Calculated properties

Compound	Space group	Case	Functional	Result
LaYNi2Ge4(110) surface	#38	7.4 Å thick film	PBEsol	calculated bandgap energy 0.00 eV
ordered RbNa0.5Li0.5CuAs	#6	-	r2SCAN	GH 10.54 GPa; Hill-averaged Young's modulus 27.19 GPa; mixing energy relative to RbNaCuAs and RbLiCuAs in the P21/m structure 14.72 meV per atom; Hill-averaged Poisson ratio 0.289; longitudinal sound speed in the polycrystalline material 3.109 km s⁻¹; isotropic aggregate VS 1.693 km s⁻¹